BEEF-vdW gives FeGe₂Mn₄N₂V [#97] a calculated band gap E_g of 0.00 eV.
hybrid DFT (HSE06) predicts that AlTi₂W [#123] has a calculated band gap E_g of 0.00 eV.
DFT (PBEsol) predicts that the (010) surface of SrSO3 [P21/m] (10.5 Å film) has a calculated band gap E_g of 3.86 eV.
HISS gives the (11-20) surface of SrNiCuSi [P-6m2] (6.1 Å film) a calculated band gap E_g of 0.00 eV.